* ordered Hg0.8Zn0.2Te (#119): DFT-LDA mean atomic volume 32 Å³ per atom
* γ′-NbCo3, biaxially strained by -3% in the (001) plane, cell otherwise fixed: DFT (PBE) lowest optical-branch frequency at the BZ center (negative for an imaginary mode) 194.4 cm^-1
* CoPd (#166): DFT (PBE) net magnetization 1.1 μ_B/atom; vs experiment: CoPd (phase not stated): saturation moment per atom = 1.16 μB
* RuPd2NiSi4 (Pm), +1.2% uniaxial strain along [100]: DFT (PBE) electronic density of states near the Fermi level (within about 0.2 eV) 0.245 states/eV per atom, energy difference ΔE with respect to the unstrained lattice 0.940 meV atom⁻¹, axial stress under uniaxial loading (tensile positive) 1.936 GPa
* BeZn2S2Se (#156): DFT (PBE) bulk modulus B0 70 GPa
* WSnSe2Te2 (#156): rVV10 mean atomic volume 27 Å³ per atom
* YScAlN3 (Cm), +3% uniaxial strain along [010]: DFT (r2SCAN) longest Al bond length in the first coordination shell 2.242 Å, average transverse strain -0.758 %
* Pt2NiIn (C2/m): DFT-LDA electronic density of states near the Fermi level (within about 0.2 eV) 0.722 states/eV per atom, mean Fermi speed 4.128 10⁵ m/s